| Crystal | Space group | Theory | Formation enthalpy [eV per atom] | observed |
|---|---|---|---|---|
| BaSrTa2O6 | Fm-3m | DFT (r2SCAN) | -3.1 | - |
| CeRhGe2 | Cmcm | DFT-PBE | -0.8 | - |
| Pb2MgWO6 | Cm | r2SCAN+rVV10 | -2.1 | - |
| AcRu2Si2 | I4/mmm | DFT (r2SCAN) | -0.9 | - |
| K3Ag3Sb2 | R-3m | hybrid DFT (HSE06) | -0.4 | - |
| cesium telluride (Cs2Te) | Pnma, orthorhombic | r2SCAN+rVV10 | -1.3 | formation enthalpy -361.42 kJ/mol (solution calorimetry) |
| WMnRbBr6 | Pmma, orthorhombic | r2SCAN+U+rVV10 | -1.1 | - |
| Na4GeO3 | Cc, monoclinic | DFT (r2SCAN) | -1.6 | - |
| Pd3LaSi2 | Imma, orthorhombic | DFT (r2SCAN) | -0.8 | - |
| SrTlCs2Br5 | Ima2, orthorhombic | DFT (r2SCAN) | -1.9 | - |
| Pb2BaF6 | P-6, hexagonal | PBE0 | -2.9 | - |
| Y2Lu4O9 | C2/m, monoclinic | r2SCAN+rVV10 | -3.9 | - |